DFT results

interstitial H in amorphous In-Sn-Zn oxide (In:Sn:Zn = 1:1:1), 150-atom sample no. 4; r²SCAN + transition-state theory (remark: a learned potential made the glass; the activation energy is too high, to judge by measurements on In-Ga-Zn oxides); activation energy of the defect diffusion coefficient, charge +1, 100–400 °C 1.21 eV; log10 of the diffusion pre-exponential factor D$_0$ in cm²/s, charge state +1, 100 to 400 °C -1.5
amorphous gallium zinc oxide (Ga:Zn = 1:5 in atomic ratio) with interstitial hydrogen, 150-atom cell, configuration 2; HSE06 (relaxed in HSE06) + transition-state theory with r²SCAN prefactors (remark: a learned potential made the glass; the activation energy is too high, to judge by measurements); activation energy of the defect diffusion coefficient, charge +1, 100–400 °C 1.59 eV; log10 of the diffusion pre-exponential factor D$_0$ in cm²/s, charge state +1, 100 to 400 °C -0.7
interstitial H in a-InGaZnO$_4$ cooled at a rate of 270 K ps⁻¹, 168-atom cell, configuration 5; HSE06 (relaxed in HSE06) + transition-state theory with r²SCAN prefactors (remark: a learned potential made the glass; the activation energy is too high, to judge by measurements); activation energy of the defect diffusion coefficient, charge +1, 100–400 °C 0.88 eV; log10 of the diffusion pre-exponential factor D$_0$ in cm²/s, charge state +1, 100 to 400 °C -2.2
amorphous tin zinc oxide (Sn:Zn = 1:2 in atomic ratio) with interstitial hydrogen, 154-atom cell, configuration 3; DD-PBE0 + transition-state theory with r²SCAN prefactors (remark: a learned potential made the glass; the activation energy is too high, to judge by measurements on In-Ga-Zn oxides); activation energy of the defect diffusion coefficient, charge +1, 100–400 °C 1.19 eV; log10 of the diffusion pre-exponential factor D$_0$ in cm²/s, charge state +1, 100 to 400 °C -1.5
interstitial H in amorphous In2O3 (in cells of 150 atoms), 150-atom cell, configuration 2; HSE06 + transition-state theory with r²SCAN prefactors (remark: a learned potential made the glass; the activation energy is too high, to judge by measurements on In-Ga-Zn oxides); activation energy of the defect diffusion coefficient, charge +1, 100–400 °C 1.41 eV; log10 of the diffusion pre-exponential factor D$_0$ in cm²/s, charge state +1, 100 to 400 °C -1.5
amorphous indium germanium oxide (In:Ge = 5:1 in atomic ratio) with interstitial hydrogen, sample-averaged; r²SCAN + transition-state theory (remark: a learned potential made the glass; the activation energy is too high, to judge by measurements on In-Ga-Zn oxides); activation energy of the defect diffusion coefficient, charge +1, 100–400 °C 1.09 eV